the reaction HCHO* → CH2* + O* on Ru(0001) precovered with 5.9 CH3 per nm² (1.02 nm² cell) was studied in harmonic transition-state theory on RPBE//rev-vdW-DF2 (remark: any barrier to entering the layer is left out), where its log₁₀ of the reaction probability per gas-surface collision at 300 °C, without blocking by the layer equals -8.2.